Task: estimate the CCSD(T)//PBE0-D3(BJ) result for the gas-phase reaction SnH3(nPr) → SnH4 + propene (remark: not checked against measurements).
Answer: reaction enthalpy at 298 K 93.9 kJ/mol

Q: What does r2SCAN-D4//ωB97X-D3(BJ) give for the metathesis reaction ReCl5 + AlH3 → ReHCl4 + AlH2Cl in the gas phase (remark: not checked against measurements; strong spin-orbit coupling is left out)?
A: The reaction enthalpy at 298 K is -97.5 kJ/mol.

Q: What does r2SCAN-D4//PBE0-D3(BJ) give for the gas-phase reaction Al(CH3O)I2 → AlHI2 + HCHO (remark: not checked against measurements)?
A: The reaction enthalpy at 298 K is 222.7 kJ/mol.

Q: What does rev-vdW-DF2//PBE0-D3(BJ) give for the gas-phase reaction BH2F → BHF + H (remark: not checked against measurements)?
A: The reaction enthalpy at 298 K is 428.5 kJ/mol.

Q: What does CCSD(T)//PBE0-D3(BJ) give for the gas-phase reaction CH3CH(CH3)CHC(CH3)CH3 → CH3C(CH3)CHC(CH3)CH3 + H (remark: not checked against measurements)?
A: The reaction enthalpy at 298 K is 359.1 kJ/mol.

Task: estimate the PW6B95-D3(BJ)//ωB97X-D3(BJ) result for the protonolysis reaction Zn(C2H5)2(g) + HCl(g) → Zn(C2H5)Cl(g) + C2H6(g).
Answer: reaction enthalpy at 298 K -175.9 kJ/mol

Q: What does r2SCAN+rVV10//PBE0-D3(BJ) give for the gas-phase reaction SiI4 → SiI2 + I2 (remark: not checked against measurements)?
A: The reaction enthalpy at 298 K is 285.6 kJ/mol.

Q: What does r2SCAN+rVV10//PBE0-D3(BJ) give for the gas-phase reaction cyclo[C(CH2CH3)CH2CH2CH2CH] → cyclo[C(CH2CH3)CH2CH2CHCH] + H (remark: not checked against measurements)?
A: The reaction enthalpy at 298 K is 322.8 kJ/mol.

Q: What does ωB97M-V//PBE0-D3(BJ) give for the gas-phase reaction ScCp3 + H2O → ScCp2(OH) + CpH (remark: not checked against measurements)?
A: The reaction enthalpy at 298 K is -35.0 kJ/mol, the Gibbs energy of reaction at 298 K and 1 bar is -53 kJ/mol, the Gibbs energy of reaction at 500 K and 1 bar is -65 kJ/mol and the Gibbs energy of reaction at 700 K and 1 bar is -76 kJ/mol.

Q: What does CCSD(T)//ωB97X-D3(BJ) give for TiBr4 + SiH2 → Ti(SiH2Br)Br3 (insertion, gas phase) (remark: the same calculation in ωB97M-V missed its lab check on transition metals' reaction enthalpies)?
A: The reaction enthalpy at 298 K is -151.3 kJ/mol.

Q: What does ωB97M-V//PBE0-D3(BJ) give for the gas-phase reaction Zr(iBu)Cl3 → ZrHCl3 + Me2C=CH2 (remark: not checked against measurements)?
A: The reaction enthalpy at 298 K is 123.7 kJ/mol, the Gibbs energy of reaction at 298 K and 1 bar is 73 kJ/mol, the Gibbs energy of reaction at 500 K and 1 bar is 36 kJ/mol and the Gibbs energy of reaction at 700 K and 1 bar is 0.0 kJ/mol.

Task: estimate the PBE0-D3(BJ) result for the gas-phase reaction TiCpH(OMe)2 → TiCp(OMe) + MeOH (remark: not checked against measurements).
Answer: reaction enthalpy at 298 K 217.6 kJ/mol and reaction entropy at 298 K and 1 bar 181 J/(mol K)

Q: What does PW6B95-D3(BJ)//ωB97X-D3(BJ) give for the gas-phase protolysis MoO2Br2 + (CH3)3CNH2 → MoO2((CH3)3CNH)Br + HBr (remark: the same calculation in ωB97M-V missed its lab check on transition metals' reaction enthalpies)?
A: The reaction enthalpy at 298 K is 20.8 kJ/mol.

Q: What does r2SCAN-D4//ωB97X-D3(BJ) give for the gas-phase reaction CH3C(O)OH + SiH(NH2)3 → H2 + Si(NH2)3(OC(O)(CH3)) (second reactant: a molecular model of a hydride on nitride; surface modeled: silicon nitride) (remark: not checked against measurements)?
A: The reaction enthalpy at 298 K is -114.0 kJ/mol.

Q: What does CCSD(T)//PBE0-D3(BJ) give for the gas-phase reaction HfCl3 → HfCl2 + Cl (remark: not checked against measurements)?
A: The reaction enthalpy at 298 K is 487.8 kJ/mol.

Task: estimate the PBE0-D3(BJ) result for the gas-phase reaction Ir(MeCp)(chd) → Ir(chd) + MeCp (chd: 1,3-cyclohexadiene) (remark: not checked against measurements).
Answer: reaction enthalpy at 298 K 514.8 kJ/mol and reaction entropy at 298 K and 1 bar 219 J/(mol K)

Q: What does optB88-vdW//PBE0-D3(BJ) give for the gas-phase reaction SiCl3OCH(CH3)2 → SiCl3OC(CH3)2 + H (remark: not checked against measurements)?
A: The reaction enthalpy at 298 K is 388.5 kJ/mol.

Q: What does r2SCAN-D4//ωB97X-D3(BJ) give for the gas-phase reaction Hf(MeCp)2(CH3)2 + cyclo[NHSiH2NHSiH2] → Hf(cyclo[NSiH2NHSiH2])(MeCp)(CH3)2 + MeCpH (second reactant: a molecular model of a silazane ring of two Si; surface modeled: silicon nitride; MeCpH: 1-methylcyclopentadiene) (remark: not checked against measurements; a structure keeps a stray imaginary mode)?
A: The reaction enthalpy at 298 K is 52.2 kJ/mol.

Task: estimate the ωB97M-V//PBE0-D3(BJ) result for the gas-phase reaction Ir(cod)Cp → IrCp + cod (cod: 1,5-cyclooctadiene) (remark: not checked against measurements).
Answer: reaction enthalpy at 298 K 486.8 kJ/mol

Task: estimate the r2SCAN-D4//ωB97X-D3(BJ) result for the metathesis reaction MoO2F2 + SiH2Cl2 → MoH(O)2F + SiHCl2F in the gas phase (remark: not checked against measurements).
Answer: reaction enthalpy at 298 K -6.9 kJ/mol

Task: estimate the PBE0-D3(BJ) result for the gas-phase reaction CH2NH → CHNH + H (remark: not checked against measurements).
Answer: reaction enthalpy at 298 K 386.7 kJ/mol and reaction entropy at 298 K and 1 bar 116 J/(mol K)

Task: estimate the ωB97M-V//ωB97X-D3(BJ) result for the gas-phase abstraction pathway from BCl3 + SiCl3 to BCl2 + SiCl4.
Answer: reaction enthalpy at 298 K 40.8 kJ/mol, Gibbs energy of reaction at 100 °C and 1 bar 43.7 kJ/mol, Gibbs energy of reaction at 200 °C and 1 bar 44.5 kJ/mol, Gibbs energy of reaction at 300 °C and 1 bar 45.3 kJ/mol and Gibbs energy of reaction at 400 °C and 1 bar 46.1 kJ/mol

Q: What does ωB97M-V//PBE0-D3(BJ) give for the gas-phase reaction CoBr2 + SiH4 → CoHBr + SiH3Br (remark: not checked against measurements)?
A: The reaction enthalpy at 298 K is 85.6 kJ/mol, the Gibbs energy of reaction at 298 K and 1 bar is 79 kJ/mol, the Gibbs energy of reaction at 500 K and 1 bar is 72 kJ/mol and the Gibbs energy of reaction at 700 K and 1 bar is 65 kJ/mol.

Q: What does PW6B95-D3(BJ)//ωB97X-D3(BJ) give for the gas-phase abstraction Ni(acac)2 + H → Ni(CH3C(O)CHC(CH2)O)(acac) + H2 (acac: acetylacetonate) (remark: the same calculation in ωB97M-V missed its lab check on transition metals' reaction enthalpies; a ground state's spin is unsure)?
A: The reaction enthalpy at 298 K is -45.0 kJ/mol.

Q: What does PBE0-D3(BJ) give for the gas-phase reaction Sc(NHMe)3 → ScH(NHMe)2 + HN=CH2 (remark: not checked against measurements)?
A: The reaction enthalpy at 298 K is 222.0 kJ/mol and the reaction entropy at 298 K and 1 bar is 154 J/(mol K).

Task: estimate the rev-vdW-DF2//PBE0-D3(BJ) result for the gas-phase reaction Al(N(CH3)2)2(acac) → Al(CH3C(O)CHC(CH2)O)(N(CH3)2) + HN(CH3)2 (acac: acetylacetonate) (remark: not checked against measurements).
Answer: reaction enthalpy at 298 K 175.0 kJ/mol

Task: estimate the r2SCAN-D4//ωB97X-D3(BJ) result for the gas-phase oxidative addition Rh(acac) + CH4 → RhH(acac)(CH3) (acac: acetylacetonate) (remark: the same calculation in ωB97M-V missed its lab check on transition metals' reaction enthalpies; a ground state's spin is unsure).
Answer: reaction enthalpy at 298 K -75.0 kJ/mol

Task: estimate the r2SCAN-D4//PBE0-D3(BJ) result for the gas-phase reaction TiCp(OMe)3 + NH3 → Ti(NH2)(OMe)3 + CpH (remark: not checked against measurements).
Answer: reaction enthalpy at 298 K 67.5 kJ/mol

Task: estimate the r2SCAN-D4//PBE0-D3(BJ) result for the gas-phase reaction HfCpCl3 → HfCl3 + Cp (remark: not checked against measurements).
Answer: reaction enthalpy at 298 K 411.6 kJ/mol

Task: estimate the r2SCAN+rVV10//PBE0-D3(BJ) result for the gas-phase reaction CH3N(CH3)CHCH2 → HN(CH3)2 + C2H2 (remark: not checked against measurements).
Answer: reaction enthalpy at 298 K 186.6 kJ/mol

Task: estimate the PBE0-D3(BJ) result for the gas-phase reaction Al(CH3CH(CH2)CH3)2(hfac) → Al(CH3CH(CH2)CH3)(CH3CHCH2)(hfac) + CH3 (hfac: hexafluoroacetylacetonate) (remark: not checked against measurements).
Answer: reaction enthalpy at 298 K 259.9 kJ/mol and reaction entropy at 298 K and 1 bar 177 J/(mol K)

Q: What does ωB97M(2)//PBE0-D3(BJ) give for the gas-phase reaction Al(C2H5)Cl2 → Al(C2H5)Cl + Cl (remark: not checked against measurements)?
A: The reaction enthalpy at 298 K is 496.2 kJ/mol.